First-principles data

formula; symmetry; system; theory; remark; result
ordered W0.4Mo0.6; I4/mmm; -; DFT (r2SCAN); -; K0 292 GPa
ZnCu2Pt; P4/mmm; (212) surface plane; DFT (r2SCAN); -; work function Φ 4.7 eV
Bi23LuGe2O40; P1; -; r2SCANh; -; calculated bandgap 3.7 eV
GdPtAl2; Cmcm; -; DFT (r2SCAN); -; volume 19 Å³/atom
Nb2WMo; Immm; -; DFT (r2SCAN); -; "D_calc 11.58 g/cc; signed distance to the hull of all other phases (positive above) 33 meV per atom; cohesive energy per atom 6.68 eV per atom; DOS at EF 0.58 per eV per atom"
Lu2GeO5; C2/c; -; the study of doping limits (r2SCAN, against HSE06's band edges); -; CBM energy minus n-type Fermi-level pinning energy 1.06 eV
CuY; Pm-3m; (211) surface plane; DFT (r2SCAN); -; specific surface energy 1.3 J/m²
RuCeAsN; P4/nmm; (001) surface plane; DFT (r2SCAN); on the Ce side of (001), O next to Ce, H to Ce and N; r²SCAN barrier height ΔE‡ for dissociating adsorbed H2O 0.31 eV
V2HfO6; Pbcn; -; r2SCAN+U; -; "modulus of rigidity 94 GPa; modulus of elasticity in tension 241 GPa"
KSrVO4; P212121; (001) surface; DFT (r2SCAN); -; specific surface energy 0.7 J/m²
AlNaTe2; I4/mcm; (110) surface plane; r2SCAN+rVV10; may be polar; specific surface energy 0.8 J/m²
CdZn2Te3; Cc; -; an optimally tuned hybrid with spin-orbit coupling; -; calculated bandgap 2.0 eV
1T-SiTe2; P-3m1; -; optB86b-vdW; -; volume 28 Å³/atom
TeS4O14; P21/c; -; r2SCAN+rVV10; -; "D_calc 3.20 g/cc; signed distance to the hull of all other phases (positive above) -13 meV per atom; cohesive energy per atom 4.09 eV per atom"
AuGeAs; C2; -; hybrid DFT (HSE06); -; calculated bandgap 0.5 eV
ordered Ga0.5Al0.5N; P3m1; -; DD-RSH-CAM; -; calculated Eg (DD-RSH-CAM) 4.92 eV
AlFe8Ta3; P3m1; neutral iron monovacancy (V_Fe); DFT (r2SCAN); -; vacancy-induced change in total magnetic moment -1.25 μB
Sr2CdIn3; P3m1; -; r2SCAN+rVV10; -; "modulus of rigidity 27 GPa; modulus of elasticity in tension 67 GPa"
Dy2SnSe; I41/amd; -; DFT (r2SCAN); 100% if the elements aren't told apart; percentage area of the main crystallographic form in the equilibrium habit 67 %
Ag2BeSiS4; Pc; -; r2SCAN+rVV10; -; K0 77 GPa
Sc4SbS3; P63/mmc; (10-16) surface plane; DFT (r2SCAN); -; work function Φ 3.6 eV
Ag2HgSnTeSe3; P1; -; DFT (r2SCAN); -; calculated lowest direct bandgap 0.06 eV
Pd5Co6; P-1; treated as non-magnetic; DFT (r2SCAN); -; "D_calc 10.84 g/cc; cohesive energy per atom 3.95 eV per atom; DOS at EF 2.543 per eV per atom"
GaHf4N2; Cmcm; -; DFT (r2SCAN); -; volume 15 Å³/atom
Sn7Co2La3; Cmmm; -; r2SCAN+rVV10; -; "D_calc 7.76 g/cc; signed distance to the hull of all other phases (positive above) 3 meV per atom; cohesive energy per atom 4.50 eV per atom; DOS at EF 0.61 per eV per atom"
Au2MgO4; I41/amd; -; r2SCAN+U+rVV10; -; "modulus of rigidity 28 GPa; modulus of elasticity in tension 75 GPa"
Mn2PbF6; Pnma; -; r2SCAN+U; -; K0 71 GPa
Ba3IrC3N3; P63/m; -; r2SCAN+rVV10; -; total magnetic moment per atom 0.0 μ_B/atom
Na2HgO2; I4/mmm; (110) surface; DFT (r2SCAN); -; specific surface energy 0.3 J/m²
Mo5W7; Cmmm; (061) surface plane; DFT (r2SCAN); -; work function Φ 4.7 eV
LaTh3S4; C2/m; -; DFT (r2SCAN); -; K0 112 GPa
ditin trioxide (Sn2O3); R-3; (0001) surface plane; band alignment in G0W0 (on r2SCAN's bands); -; "IP (G0W0, most stable surface) 6.47 eV; depth of the G0W0 quasiparticle conduction band edge below the vacuum level 2.45 eV"